Calculated properties

| Formula | Symmetry | Functional | Energy of formation [eV/atom] |
|---|---|---|---|
| Li3MgBi2 | I-42d | DFT-r2SCAN | -0.47 |
| elpasolite K2LiInF6 | - | DFT-HSE06 | -2.88 |
| SiH3(OH) | Cc | rev-vdW-DF2 | -0.56 |
| LiScCl3 | Fddd | DFT-r2SCAN | -2.10 |